PBEsol predicts that rhombohedral YSc2InN4 (R-3m) (uniaxial strain ε = -2.4% along [0001]) has a hole effective mass (harmonic mean over directions) of 0.558 m₀, an E_strained − E_unstrained of 7.399 meV per atom and a σ (uniaxial, tension positive) of -7.773 GPa.
PBEsol predicts that rhombohedral BiTlSe2 (R-3m) has a mean atomic volume of 28.8 Å^3/atom.
SevenNet-l3i5 (machine-learned potential) gives tetragonal TiNbCoAl5 (P4/mmm) a mean atomic volume of 15.3 Å^3/atom.
MS2 gives ilmenite-type MnGeO3 (R-3) a computed minimum direct energy gap of 1.579 eV.
PBE predicts that a free-standing 2D crystal of MoTe2 (molybdenum ditelluride) has an ionisation energy of 4.89 eV.
PBEsol gives orthorhombic FePt2Pd (Pmmm) a mean atomic volume of 14.1 Å^3/atom.
LDA predicts that ZrTi4N5 (I4/mmm) has a mean atomic volume of 9.7 Å^3/atom.
MACE-MPA-0 (machine-learned potential) predicts that monoclinic Ga2In2AsSb3 (Pm) has a heat of formation of -0.14 eV per atom.
PBEsol gives monoclinic InGaAlP3 (Cm) (+0.8% isotropic strain within the (100) plane) a computed minimum direct energy gap of 1.532 eV.
PBE+D3(BJ) gives hexagonal Al2B2N2AsP (P-6m2) (shear strain of +2.4% between the [11-20] and [0001] directions) a computed VBM–CBM gap of 0.00 eV.
Experiment gives unstrained Al (Fm-3m) a band gap of 0 eV (a metal, no gap). PBEsol+D3(BJ) predicts that Al (Fm-3m) (-1% biaxial strain in the (001) plane) has a computed VBM–CBM gap of 0.00 eV.
Measurements on Cs3Sb (Fm-3m) find a band gap of 1.6 eV (DO3). GW (G₀W₀@PBEsol) predicts that cubic caesium antimonide (Fm-3m) has a computed VBM–CBM gap of 1.68 eV.
r²SCAN+rVV10 gives trigonal PbGe2SnTe5 (P3m1) (at 2 GPa) (remark: doubtful) a mean density of states in a window of roughly ±0.2 eV centred on EF of 0.386 states/eV per atom.
SevenNet-l3i5 (machine-learned potential) predicts that Co4GeTi (P-6m2) (at 5 GPa) has a mean atomic volume of 11.5 Å^3/atom.
mBJ predicts that Al4PAs3 (Amm2) has a computed VBM–CBM gap of 2.04 eV.
PET-OMat-S+D3(BJ) (machine-learned potential) predicts that trigonal Be2AsI (P3m1) has a C44 of 8.43 GPa and a Voigt-Reuss-Hill Poisson ratio ν_VRH of 0.280.
PBE gives Fe2CoPt (Pmmm) (on the lattice of Fe2CoNi) a mean density of states in a window of roughly ±0.2 eV centred on EF of 1.407 states/eV per atom, an average band velocity magnitude at EF of 2.433 10⁵ m/s, a spin polarization ratio near the Fermi energy of 41.02 % and a largest local magnetic moment (spin contribution) of 2.034 Bohr magnetons.
Experiment gives Ge0.2Si0.8 (alloy, amorphous) an optical gap of 1.62 eV (film, hydrogenated (a-Si1-xGex:H), glow discharge). PBE gives orthorhombic ordered Ge0.2Si0.8 (Imma) a computed VBM–CBM gap of 0.49 eV.
PET-OMat-S (machine-learned potential) predicts that tetragonal Mn3Ru3Sn2 (P4mm) has a C44 of 90.26 GPa.
PBEsol gives rhombohedral ordered Ga0.5Al0.5P (R3m) a heat of formation of -0.49 eV per atom.
rev-vdW-DF2 gives trigonal ZrSSe (P3m1) a bulk modulus K of 35 GPa.
PW91 predicts that rhombohedral ordered Cd0.5Zn0.5Se (R3m) (+3% isotropic strain within the (0001) plane) (remark: without LO-TO splitting) has a highest Γ-point phonon frequency of 204 cm⁻¹.
WC predicts that tetragonal VNbO4 (P-4m2) has a magnetic moment per atom of 0.33 μB/atom.
r²SCAN+rVV10 predicts that orthorhombic CoSnH3 (Cmcm) (uniaxial strain ε = +3% along [001]) has a mean density of states in a window of roughly ±0.2 eV centred on EF of 0.372 states/eV per atom.